The etch step (*N)2Si(OH)2 + H2O(g) + H2O(g) → (*N)Si(OH)3 + *NH + H2O(g) (H2O breaking the Si-N back bond, with a second H2O as the proton's relay; once the site has reacted with 1 H2O) on amorphous Si3N4 functionalized with NH2 (4.3/nm²) and NH (4.3/nm²) (Si center, neighbors before reaction O (1.63 Å), O (1.66 Å), N (1.75 Å) and N (1.79 Å), scission of the 1.75 Å bond, 1.16 nm² cell) was studied in HSE06-D3(BJ)//r2SCAN+rVV10 (remark: its edge-sharing tetrahedra may be unusually reactive; one patch of a glass that a learned potential made; one site of one small amorphous model; the surface is metastable, as it has a lower form), where its calculated E_g (thin slab with surface states, after the step, any gaseous product desorbed) equals 4.50 eV, its top of the slab's occupied states relative to vacuum at the end of the step, with any evolved gas removed equals -5.38 eV and its lowest unoccupied orbital energy ε_LUMO of the slab relative to E_vac (post-step, any volatile product removed) equals -0.88 eV.
The etch step (*O)SiCl3 + HCl(g) → *OH + SiCl4(g) (HCl breaking the last Si-O back bond; once the site has reacted with 1 HCl) on α-quartz SiO2(0001) with 9.7 geminal silanols per nm² (1.44 nm² cell) was studied in HSE06-D3(BJ)//r2SCAN+rVV10, where its calculated gap between the highest occupied and lowest unoccupied levels of the thin slab before reaction, including surface states equals 7.47 eV, its highest occupied orbital energy of the initial slab on the absolute vacuum scale equals -8.95 eV, its LUMO level of the slab before the etch step (E_vac = 0) equals -1.47 eV, its calculated E_gap (thin slab, incl. surface states, TS) equals 6.07 eV, its calculated E_g (thin slab with surface states, after the step, any gaseous product desorbed) equals 7.42 eV and its top of the slab's occupied states relative to vacuum at the end of the step, with any evolved gas removed equals -9.06 eV.
The etch step H(g) → H (on the site's neighbour Ge), with the surface's Ge-Ge parted (the first reaction of H• near the Ge-Ge back bond of (*Ge)3GeH) on H-terminated Ge(111) (one H per surface Ge atom) (1.25 nm² slab model) was studied in HSE06-D3(BJ)//r2SCAN+rVV10 (remark: its k-points omit Γ, so the gap may be too wide), where its calculated gap between the highest occupied and lowest unoccupied levels of the thin slab before reaction, including surface states equals 1.82 eV, its highest occupied orbital energy of the initial slab on the absolute vacuum scale equals -4.86 eV, its LUMO level of the slab before the etch step (E_vac = 0) equals -3.04 eV and its calculated E_gap (thin slab, incl. surface states, products adsorbed) equals 0.83 eV.
The etch step *Al + *NH2 + HCl(g) → *Al-Cl + NH3(g) (HCl turning NH2 into NH3; once the site has reacted with 2 HCl) on AlN(10-10) (clean surface) (0.93 nm² slab model) was studied in HSE06-D3(BJ)//r2SCAN+rVV10, where its calculated gap between the highest occupied and lowest unoccupied levels of the thin slab before reaction, including surface states equals 3.99 eV, its highest occupied orbital energy of the initial slab on the absolute vacuum scale equals -7.36 eV, its LUMO level of the slab before the etch step (E_vac = 0) equals -3.37 eV, its calculated E_g (thin slab with surface states, after the step, any gaseous product desorbed) equals 3.95 eV, its top of the slab's occupied states relative to vacuum at the end of the step, with any evolved gas removed equals -7.76 eV and its lowest unoccupied orbital energy ε_LUMO of the slab relative to E_vac (post-step, any volatile product removed) equals -3.80 eV.
The etch step F2(g) → F (on the site's neighbour Si) + F (on the site's own Si), with the surface's Si-Si parted (the first reaction of F2 near the Si-Si back bond of (*Si)(*SiH)SiF2; once the site has reacted with 1 HF) on Si(110), with one H on each top Si atom (1.25 nm² cell) was studied in r2SCAN+rVV10 (remark: its k-points omit Γ, so the gap may be too wide; the saddle may be that of another motion), where its calculated E_gap (thin slab, incl. surface states, TS) equals 0.23 eV.
The etch step (*GeH)(*Si)2Si(OH) + H2O(g) + H2O(g) → (*GeH)(*Si)Si(OH)2 + *SiH + H2O(g) (H2O breaking the Si-Si back bond, with a second H2O as the proton's relay) on Si0.5Ge0.5(100) fully covered by OH–Si–Ge–H dimers, with the adsorbates on alternating sides of the row (reacting Si initially bonded to O (1.66 Å), Si (2.35 Å), Si (2.36 Å) and Ge (2.47 Å), breaking the 2.36 Å bond, cell area 1.22 nm²) was studied in HSE06-D3(BJ)//r2SCAN+rVV10 (remark: its k-points omit Γ, so the gap may be too wide; one random arrangement of the alloy), where its calculated gap between the highest occupied and lowest unoccupied levels of the thin slab before reaction, including surface states equals 1.89 eV, its highest occupied orbital energy of the initial slab on the absolute vacuum scale equals -4.99 eV, its LUMO level of the slab before the etch step (E_vac = 0) equals -3.10 eV, its calculated E_gap (thin slab, incl. surface states, TS) equals 1.73 eV, its calculated E_g (thin slab with surface states, after the step, any gaseous product desorbed) equals 2.04 eV and its top of the slab's occupied states relative to vacuum at the end of the step, with any evolved gas removed equals -5.01 eV.